Computed values

hybrid DFT (HSE06) run on NaCaClBr₂ (Cmcm, No. 63) finished: calculated energy gap = 5.58 eV
optB88-vdW run on cubic ScPb₂TaO₆ (Fm-3m, No. 225), at 6 GPa finished: calculated minimum direct band gap = 2.679 eV